Calculated properties

Compound  Space group  System  experiment  Theory  Result
pyrite-type GeO2  -  -  GeO2 (phase not stated): formation enthalpy -580 kJ/mol (298 K)  SCAN+rVV10  formation energy -1.71 eV/atom
ordered Cd0.5Hg0.25Zn0.25Se0.75S0.25  Pmm2  (001) biaxial strain, ε = -2.4%  -  r2SCAN  theoretical energy gap 0.57 eV
Hf2SnS2Se4  P3m1  -2% uniaxial strain along [11-20]  -  rVV10  theoretical direct gap Eg,dir 1.057 eV
A15 Mo3Pt  -  -  -  r2SCAN  incompressibility 285 GPa
CoPtCu10  C2/m  -  -  PBEsol  DOS within ~0.4 eV of EF 0.581 states/eV per atom; spin polarization ratio near the Fermi energy -42.82 %; largest single-site spin moment (m_max) 1.349 μ_B
VWIrCu  Pmmm  -  -  HSE12  theoretical energy gap 0.00 eV
Pb4GeS3Se2  I4mm  -  -  HSE06  formation energy -0.48 eV/atom
GeSn8C  R3m  -  -  r2SCAN  formation energy 0.39 eV/atom
KCdYF6  P312  -  -  PBEsol  volume per atom 18.5 Å³/atom
NiAgIn4  P4/mmm  -  -  r2SCAN  ρab (phonon-limited, 300 K) 6.936 uOhm cm; phonon-limited electrical resistivity ρc at room temperature 9.682 uOhm cm; electron-phonon coupling constant λ 0.326; 300 K electron mean free path 14.92 nm
RuPd2Al3  P4/mmm  -  -  r²SCAN+rVV10  DOS within ~0.4 eV of EF 0.280 states/eV per atom
InBP2  Pmc21  -  -  M06-2X  theoretical energy gap 3.00 eV